Calculated properties

compound, symmetry, system, method, remark, "equilibrium Ea for Hf-vacancy-assisted diffusion from the ground-state site, Hf-rich [eV]", "equilibrium Ea for Hf-vacancy-assisted diffusion from the ground-state site, N-rich [eV]"
cubic HfN (hafnium mononitride), "Fm-3m, no. 225", "sodium impurity atoms dissolved, rich conditions defined by equilibrium with the elemental solids or by vacancy formation energies falling to zero, other intermetallic or compound phases disregarded", RPBE on r2SCAN geometries, the same calculation in r2SCAN missed its lab check, 4.66, 3.90